| compound | system | method | remark | result |
|---|---|---|---|---|
| layer of Ru adatoms on the Al-terminated (100) surface of RuAl | surface cell area 1.07 nm² | RPBE//rev-vdW-DF2 | not checked against measurements; lies above a mixture of thinner and denser layers in rev-vdW-DF2; the program warned about an electronic state | average formation energy per adsorbate with respect to solid Ru, 11.2 adsorbates/nm² 0.68 eV; average formation energy per adsorbate with respect to solid Ru, 13.0 adsorbates/nm² 0.62 eV |
| Ir(111)-(2×2) with 0.25 ML of O in fcc sites | C atom (bonded to 3 H and C; 2.7 Å above the adsorbate-free surface's top heavy atom) of intact adsorbed Ru(EtCp)2, θ = 0.98 nm⁻² | RPBE ΔSCF on r2SCAN+rVV10 geometries | not checked against measurements; partly dissociated, with a bond stretched by over 18%; the hole is probably overscreened in this small cell | core-level C 1s binding-energy shift (relative to C bonded to 3 H and C in gaseous Ru(EtCp)2, after adding the adsorbate-free surface's work function) -0.06 eV |